First-principles data

[r²SCAN+D4] Ca4O4Br3Cl (Cm) (remark: doubtful: it includes the strain energy of another functional's geometry): energy of mixing from CaOCl and CaOBr in the C2/m structure = 0.463 meV/atom